According to DFT (PBEsol), monoclinic ZrPbO$_3$ in P2$_1$/m has an ω$_{max}$(Γ) of the simulation cell of 640.4 1/cm.
At the PET-OMat-S+D3(BJ) (machine-learned potential) level, orthorhombic AgNiC$_4$N$_4$ in Cmcm shows an ω$_{max}$(Γ) of the simulation cell of 2240 1/cm.
At the PET-OMat-S (machine-learned potential) level, PtSi2 in Fm-3m shows an ω$_{max}$(Γ) of the simulation cell of 367.3 1/cm.
According to HSE06 hybrid DFT, Mg3OSSe in Cc, monoclinic has an ω$_{max}$(Γ) of the simulation cell of 523.0 1/cm and an enthalpy of mixing ΔH$_{mix}$ from the Cc end members Mg$_3$S$_2$Se and Mg$_3$O$_2$Se of 47.60 meV/atom.
At the HSE06 hybrid DFT level, monoclinic Nb$_2$Cd$_2$S$_7$ in C2/m shows an ω$_{max}$(Γ) of the simulation cell of 441.1 1/cm.
According to r2SCAN+D3(BJ), orthorhombic ordered Sn$_{0.5}$Ge$_{0.5}$C in Cmmm has an ω$_{max}$(Γ) of the simulation cell of 787.8 1/cm and an enthalpy of mixing ΔH$_{mix}$ from the P42/mnm end members GeC and SnC of 40.58 meV/atom.
According to PET-MAD-S 1.6 (machine-learned potential), Hf2N in P42/mnm has an ω$_{max}$(Γ) of the simulation cell of 561.8 1/cm.
At the HISS level, tetragonal AlInCu$_2$Se$_4$ in I$\bar{4}$ shows an ω$_{max}$(Γ) of the simulation cell of 359.4 1/cm.
At the PET-OMat-S (machine-learned potential) level, orthorhombic Ga$_2$Ta$_2$ScHf in Imma shows an ω$_{max}$(Γ) of the simulation cell of 229.6 1/cm and an enthalpy of mixing ΔH$_{mix}$ from the P4/nmm end members ScTaGa and HfTaGa of 2.358 meV/atom.
At the PET-OMat-S (machine-learned potential) level, rhombohedral MnO in R3m (cell parameters taken from CoO) shows an ω$_{max}$(Γ) of the simulation cell of 541.5 1/cm.
According to HISS, LiCuIn2Te4 in I-4 has an ω$_{max}$(Γ) of the simulation cell of 339.6 1/cm and an enthalpy of mixing ΔH$_{mix}$ from the I$\bar{4}$2d end members CuInTe$_2$ and LiInTe$_2$ of 5.066 meV/atom.
At the r2SCAN meta-GGA level, tetragonal Ag$_2$BeGeSe$_4$ in I$\bar{4}$2m shows an ω$_{max}$(Γ) of the simulation cell of 487.3 1/cm.
According to HSE06 hybrid DFT, CdMg4STe4 in Imm2 has an ω$_{max}$(Γ) of the simulation cell of 338.2 1/cm.
According to PET-MAD-S 1.6 (machine-learned potential), tetragonal PdKRb$_2$Cl$_2$F$_4$ in I4/m has an ω$_{max}$(Γ) of the simulation cell of 491.1 1/cm.
According to r2SCAN+D3(BJ)-ATM, orthorhombic SnZnRbKTe$_4$ in I222 has an ω$_{max}$(Γ) of the simulation cell of 202.7 1/cm.
According to r2SCAN+D3(BJ), ZrTiSe2S2 in P2/m has an ω$_{max}$(Γ) of the simulation cell of 338.6 1/cm.
At the PET-MAD-S 1.6+D3(BJ) (machine-learned potential) level, MoW3S4Se4 in P1 shows an ω$_{max}$(Γ) of the simulation cell of 407.6 1/cm and an enthalpy of mixing ΔH$_{mix}$ from the Cm end members MoSSe and WSSe of -0.052 meV/atom.
According to r2SCAN meta-GGA, orthorhombic HgCaSrF$_6$ in Imm2 has an ω$_{max}$(Γ) of the simulation cell of 362.6 1/cm and an enthalpy of mixing ΔH$_{mix}$ from the Immm end members Ca$_2$HgF$_6$ and Sr$_2$HgF$_6$ of 5.529 meV/atom.
According to r2SCAN+D3(BJ), elpasolite InNaCs$_2$Br$_6$ has an ω$_{max}$(Γ) of the simulation cell of 186.3 1/cm.
According to r2SCAN meta-GGA, GaAlIn2Se6 in P1 has an ω$_{max}$(Γ) of the simulation cell of 402.4 1/cm and an enthalpy of mixing ΔH$_{mix}$ from the Cc end members InAlSe$_3$ and InGaSe$_3$ of 0.455 meV/atom.
According to HSE06 hybrid DFT, tetragonal CdMgLi$_2$As$_2$ in P$\bar{4}$m2 has an ω$_{max}$(Γ) of the simulation cell of 369.4 1/cm.
According to DFT-LDA, monoclinic Zn$_2$Cd$_2$STe$_2$Se in Pm has an ω$_{max}$(Γ) of the simulation cell of 287.4 1/cm.
At the DFT (PBEsol) level, 2H-ZnSe shows an ω$_{max}$(Γ) of the simulation cell of 224.4 1/cm.
According to DFT-LDA, orthorhombic ordered Sn$_{0.25}$Si$_{0.75}$ in Pmm2 has an ω$_{max}$(Γ) of the simulation cell of 493.3 1/cm.